Simulation summary

r2SCAN+rVV10 run on In2Se2S in R-3m finished: volume = 24.5 Å³ per atom
r2SCAN run on Ag1 Ba11 Lu23 O48 Sr1 in P1, no. 1 finished: volume = 14.9 Å³ per atom
r2SCAN+rVV10 run on Bi1 Nb2 S4 Sn1 in R3̄m, no. 166 finished: net moment = 0.00 μB per atom
HSE06 run on N2 Ra1 Ti1 in P2₁/c, no. 14 finished: computed least direct gap = 2.58 eV, computed band gap with spin-orbit coupling = 2.58 eV
r2SCAN+D4 run on monoclinic GaTe in C2/m finished: net moment = 0.00 μB per atom
r2SCAN run on (0 0 1) C1 Se4 Y5 surface in I4/m, no. 87 (remark: on (001), with the saddle 0.25 eV below the gas) finished: barrier to splitting gaseous NH3 in r2SCAN = 0.00 eV
HSE06 run on B2 Mg1 O5 Sr1 in C2/c, no. 15 finished: computed least direct gap = 7.06 eV
PBEsol run on NaSr4O4F in I4/m finished: shear modulus = 47 GPa, Young's modulus = 116 GPa
r2SCAN run on Cs2 O12 Sn2 W3 in P2₁3, no. 198 finished: bulk modulus = 10 GPa
r2SCAN run on MgGa2GeO6 in R3 finished: shear modulus = 106 GPa, Young's modulus = 272 GPa
r2SCAN run on (101̄1) As1 Hf4 Ir1 Os1 Pd2 Sn2 Te1 surface in R3m, no. 160 (remark: may be polar) finished: surface energy = 1.79 J/m²
r2SCAN run on Hg1 O6 Sr2 Te1 in P2₁/c, no. 14 finished: volume = 14.4 Å³ per atom